[r2SCAN] BaAuGaGe2 [I-4m2]: number of electrons in occupied 4p states per Ga atom = 2.1, centre of gravity of the occupied Ga 4p states with respect to the Fermi energy = -4.31 eV, number of electrons in occupied 4s states per Ge atom = 1.5, centre of gravity of the occupied Ge 4s states with respect to the Fermi energy = -8.72 eV, number of electrons in occupied 4p states per Ge atom = 3.1, centre of gravity of the occupied Ge 4p states with respect to the Fermi energy = -3.27 eV